{"formula": "Bi2Rh2VY", "sg": "Pmn2_1, #31", "xc": "r2SCAN shifted to the HSE06 gap", "refractive index at long wavelengths": 4.49, "electronic permittivity": 20.2, "refractive index at 589 nm": 5.34, "birefringence at long wavelengths": 0.043, "birefringence at 589 nm": 0.559, "onset of direct absorption at 1 per μm [eV]": 1.41}
{"formula": "RbCoInCl6", "sg": "C2", "xc": "r2SCAN+U+rVV10", "energy above hull [meV/atom]": 21, "density [g/cm³]": 3.02}
{"formula": "Ba2InF8", "sg": "C2/m", "xc": "r2SCAN shifted to the HSE06 gap", "calculated onset above band gap [eV]": 0.05, "onset of direct absorption at 10 per μm [eV]": 2.12, "direct absorption at 589 nm [per μm]": 8.3, "efficiency of an ideal solar cell 0.5 μm thick by direct absorption [%]": 22.5}
{"formula": "GaZn4Ca2Ge3", "sg": "P-4m2, #115", "xc": "r²SCAN", "unscreened plasma energy of free electrons [eV]": 4.67, "least unscreened plasma energy over polarisations [eV]": 1.53, "lowest plasmon [eV]": 13.96, "sunlight absorbed by an opaque piece [%]": 44, "daylight through a 10 nm film [%]": 22, "width of hyperbolic range [eV]": 0.89}
{"formula": "C24H20N4O4", "sg": "P-1, #2", "xc": "r2SCAN+rVV10 shifted to the HSE06 gap", "onset of direct absorption at 1 per μm [eV]": 3.16, "calculated onset above band gap [eV]": 0.04, "onset of direct absorption at 10 per μm [eV]": 3.23, "direct absorption at 589 nm [per μm]": 0.00, "efficiency of an ideal solar cell 0.5 μm thick by direct absorption [%]": 2.9}
{"formula": "YRhSi2", "sg": "Cmcm", "xc": "r²SCAN", "interband ε2 (3 eV)": 10, "interband ε2 (5 eV)": 7.6}
{"formula": "PdBaAs", "sg": "P2_13, #198", "xc": "r2SCAN+rVV10", "remark": "metallic, and in good metals electrons carry most of the heat", "bulk over shear modulus": 3.37, "longitudinal sound speed [km/s]": 3.72, "transverse sound speed [km/s]": 1.72, "mean sound speed [km/s]": 1.93, "Debye temperature [K]": 195, "minimum lattice thermal conductivity [W/(m K)]": 0.46}
{"formula": "Ag2LaCa", "sg": "P4/mmm, #123", "xc": "r²SCAN", "nearest neighbours (Ca–Ag) [Å]": 3.25, "nearest neighbours (La–Ag) [Å]": 3.25}
{"formula": "RhRuMgSb", "sg": "F-43m, #216", "xc": "r²SCAN", "states at the Fermi level per eV per atom of its element (Ru 4d)": 0.75, "states at the Fermi level per eV per atom of its element (Rh 4d)": 0.53, "states at the Fermi level per eV per atom of its element (Sb 5s)": 0.044, "states at the Fermi level per eV per atom of its element (Sb 5p)": 0.20}
{"formula": "ULi3Te4", "sg": "P2/c, #13", "xc": "r2SCAN+rVV10", "energy above hull [meV/atom]": 70, "cohesive energy [eV/atom]": 3.60, "density [g/cm³]": 5.89, "formation energy with spin-orbit coupling [eV/atom]": -1.004}
{"formula": "Rh3Zr2Hf3", "sg": "Immm, #71", "xc": "r²SCAN", "nearest neighbours (Hf–Rh) [Å]": 2.77, "nearest neighbours (Zr–Zr) [Å]": 2.87}
{"formula": "C6H12F6O8S4Sr", "sg": "C2/c", "xc": "r2SCAN+rVV10", "field gradient Vzz (Sr) [×10²¹ V/m²]": 4.84, "field gradient's asymmetry (Sr)": 0.01, "quadrupole coupling size (Sr) [MHz]": 35.7, "highest NQR line (Sr) [MHz]": 5.95}